Calculated properties

BiSn3In (space group P2_1/m, No. 11) was studied in r²SCAN+rVV10, where its V/N equals 29 Å³/atom.
Pa2Rb2S5 (space group Cmce, No. 64) was studied in r²SCAN+rVV10, where its c-axis electron effective mass equals 5.2 m_0, its electron m* (∥ b) equals 5.8 m_0 and its electron m* (∥ a) equals 33 m_0.
Within r²SCAN+rVV10 shifted to the HSE06 gap, AmFrI3 (space group Cmcm, No. 63) is found to have a calculated onset energy in excess of the band gap E_g of 0.07 eV, a direct absorption onset at α = 10 μm⁻¹ of 3.23 eV, a direct absorption coefficient at 589 nm of 0.00 per μm and an ideal PCE at 0.5 μm absorber thickness (direct transitions only) of 18.5 %.
Within r2SCAN, Ti2CaSrO6 (space group Cmcm, No. 63) is found to have a d_NN(Ti–O) of 1.95 Å, a d_NN(Ca–O) of 2.41 Å and a d_NN(Sr–O) of 2.59 Å.
HfRuRhGe (space group I-4m2) was studied in r2SCAN, where its V/N equals 15 Å³/atom.
Within r2SCAN, ScMgHf2 (space group P4mm) is found to have a shear modulus of 41.6 GPa, a Young's modulus of 104 GPa, a Poisson's ratio σ of 0.25, a calculated density of 7.73 g cm⁻³, a bulk modulus of elasticity of 70.0 GPa and a universal anisotropy factor A_U of 2.5.
Within r2SCAN, YMgAu2Al2 (space group P-3m1) is found to have a density of states at the Fermi energy including spin-orbit interaction of 0.45 per eV per atom.
Hf2LaF11 (space group Ibam, No. 72) was studied in r2SCAN, where its E_coh (SOC) equals 6.01 eV/atom.
Within r2SCAN, CoFeLaSi2 (space group I-4m2, No. 119) is found to have a bulk modulus of 91 GPa.
Within r²SCAN+U, Ni2(SO4)3 (space group R-3) is found to have an average atomic basin volume of nickel from Bader analysis of 8.1 Å³, an average atomic basin volume of sulfur from Bader analysis of 3.4 Å³ and an average atomic basin volume of oxygen from Bader analysis of 14.6 Å³.
Pt3Cs2Se4 (space group Fmmm, No. 69) was studied in r²SCAN+rVV10, where its average atomic basin volume of cesium from Bader analysis equals 36.2 Å³, its average atomic basin volume of platinum from Bader analysis equals 22.6 Å³ and its average atomic basin volume of selenium from Bader analysis equals 29.1 Å³.
Within r2SCAN, In2Rh2Ca (space group P4/mbm, No. 127) is found to have an ε″ (interband, 0.5 eV) of 30, an ε″ (interband, 0.75 eV) of 21, an ε″ (interband, 1 eV) of 16, an ε″ (interband, 1.25 eV) of 21, an ε″ (interband, 1.5 eV) of 24 and an ε″ (interband, 2 eV) of 13.
NbW2B4 (space group Immm) was studied in r2SCAN, where its intensity reflection coefficient at 450 nm equals 58 %, its intensity reflection coefficient at 550 nm equals 68 %, its intensity reflection coefficient at 633 nm equals 70 % and its intensity reflection coefficient at 650 nm equals 70 %.
CuCa2Ge6 (space group Amm2, No. 38) was studied in r2SCAN, where its real permittivity ε′ at 633 nm equals -3.5 and its imaginary part of the dielectric function at 633 nm equals 14.
Sr3FeRhO6 (space group R-3c) was studied in r²SCAN+U, where its d_NN(Rh–O) equals 2.04 Å, its d_NN(Fe–O) equals 2.10 Å and its d_NN(Sr–O) equals 2.46 Å.
Within HSE06, ScBeKTe3 (space group Cmcm, No. 63) is found to have a calculated bandgap energy of 1.6 eV.
LiSrPaSe4 (space group Imma) was studied in r²SCAN+rVV10, where its d_NN(Pa–Se) equals 2.67 Å, its d_NN(Li–Se) equals 2.71 Å and its d_NN(Sr–Se) equals 2.98 Å.
NbNa5S4Cl2 (space group Amm2, No. 38) was studied in r²SCAN+rVV10, where its calculated bandgap energy equals 2.6 eV.
V2CsSbO8 (space group P-3, No. 147) was studied in r²SCAN shifted to the HSE06 gap, where its refractive index in the long-wavelength limit equals 1.84, its ε_inf equals 3.37, its refractive index at a wavelength of 589 nm equals 1.88, its long-wavelength birefringence equals 0.086, its birefringence (λ = 589 nm) equals 0.092 and its Abbe number (ν_d) equals 27.
Au6PdMg2 (space group C2/m, No. 12) was studied in r2SCAN, where its real permittivity ε′ at 633 nm equals -13 and its imaginary part of the dielectric function at 633 nm equals 11.
The 99Ru Mössbauer spectrum of LiRu2Ga3 (space group Cmmm) was studied in r2SCAN, where its Ru isomer shift δ (vs. Ru metal) equals -0.59 mm/s, its ruthenium nuclear quadrupole coupling e²Qq equals -0.13 mm/s, its EFG V_zz (Ru) equals -1.71 ×10²¹ V/m² and its ruthenium electric field gradient (EFG) asymmetry parameter equals 0.09.
Within r²SCAN with spin–orbit coupling, C24H12Br2F8N6O2 (space group P-1, No. 2) is found to have a r2SCAN gap with SOC of 2.07 eV.
Within HSE06, PuHgO4 (space group P2_1/c, No. 14) is found to have a calculated bandgap energy of 2.4 eV.
The 193Ir Mössbauer effect in Ga2Ir2La3 (space group Pbcm, No. 57) was studied in r2SCAN, where its Ir isomer shift δ (vs. Ir metal) equals 1.25 mm/s.
C12H17IO3 (space group P2_1, No. 4) was studied in r²SCAN+rVV10, where its V/N equals 10 Å³/atom.
Within r²SCAN with spin–orbit coupling, ScOF (space group P2_1/c, No. 14) is found to have a valence-band spin-splitting energy of 0.00 meV, a valence-band spin-splitting strength α_v of 0.00 eV Å, a spin-splitting energy ΔE (CB) of 0.00 meV and a conduction-band spin-splitting constant α of 0.00 eV Å.
Within r²SCAN+rVV10, Np3PaRb4Te8 (space group R-3m, No. 166) is found to have an average Rb Bader charge of 0.77 e, an average Pa Bader charge of 1.84 e, an average Np Bader charge of 1.65 e and an average Te Bader charge of -1.23 e.
Within r2SCAN, C-type RhP3O9 (space group Cc) is found to have a V/N of 12 Å³/atom.
Within r2SCAN, RhInSr2O6 (space group Fm-3m, No. 225) is found to have a ħω_p (intraband, unscreened) of 1.43 eV, a lowest plasmon energy of 0.79 eV, a width of the transparency window above the plasmon of 0.35 eV, an absorptance averaged over the solar spectrum in the opaque limit of 79 %, a fraction of daylight transmitted by a 10-nm-thick film of 81 % and an average interband contribution to Im(ε) in the 800–2500 nm range of 1.6.
Rb3KTe2O6 (space group P-3m1, No. 164) was studied in r2SCAN, where its hole effective mass m_h* in the (001) plane equals 12 m_0 and its hole mass parallel to the c-axis equals 7.4 m_0.
BaSrZn2O2Te2 (space group P3m1) was studied in r2SCAN, where its VB1–VB2 splitting equals 0.00 eV.
Hg3Fr2Cl8 (space group Cm, No. 8) was studied in r²SCAN+rVV10, where its V/N equals 32 Å³/atom.